Simulation summary

compound  case  functional  remark  result
an SnS-type monolayer of GeS  at -2% biaxial strain, relaxed from a polar start  PBEsol  not checked against measurements  armchair lattice parameter a_ac 3.951 Å; unit-cell length along the zig-zag direction 3.661 Å; out-of-plane distance Δz between the two surface atomic planes 2.42 Å; armchair-axis polar displacement δ of the metal atoms 0.288 Å; 2D polarisation P_∥ parallel to the layer 350 pC/m; metal-ion effective charge averaged over its polar off-centering 5.5 e
2D SnS (monolayer, SnS prototype)  at -2% biaxial strain, relaxed from a polar start  r²SCAN+rVV10  not checked against measurements  armchair lattice parameter a_ac 4.249 Å; unit-cell length along the zig-zag direction 3.885 Å; out-of-plane distance Δz between the two surface atomic planes 3.05 Å; armchair-axis polar displacement δ of the metal atoms 0.369 Å; 2D polarisation P_∥ parallel to the layer 322 pC/m; metal-ion effective charge averaged over its polar off-centering 4.5 e
single-layer SnSe with the SnS-type structure  at -2% strain along the armchair axis with the other axis held, relaxed from a polar start  LDA  not checked against measurements; it has no polar well  armchair lattice parameter a_ac 4.113 Å; unit-cell length along the zig-zag direction 4.198 Å; out-of-plane distance Δz between the two surface atomic planes 2.73 Å; armchair-axis polar displacement δ of the metal atoms -0.001 Å; σ_2D along the armchair direction (tensile > 0) -1.18 N/m; σ_2D along the zigzag direction (tensile > 0) -0.73 N/m
an SnS-type monolayer of SnTe  at +1% biaxial strain, relaxed from a polar start  r²SCAN+rVV10  not checked against measurements  armchair lattice parameter a_ac 4.651 Å; unit-cell length along the zig-zag direction 4.546 Å; out-of-plane distance Δz between the two surface atomic planes 3.00 Å; armchair-axis polar displacement δ of the metal atoms 0.269 Å; 2D polarisation P_∥ parallel to the layer 249 pC/m; metal-ion effective charge averaged over its polar off-centering 6.1 e
single-layer GeSe with the SnS-type structure  at +2% strain along the armchair axis with the other axis held, relaxed from a polar start  PBEsol  not checked against measurements  armchair lattice parameter a_ac 4.152 Å; unit-cell length along the zig-zag direction 3.943 Å; out-of-plane distance Δz between the two surface atomic planes 2.61 Å; armchair-axis polar displacement δ of the metal atoms 0.298 Å; 2D polarisation P_∥ parallel to the layer 322 pC/m; metal-ion effective charge averaged over its polar off-centering 5.5 e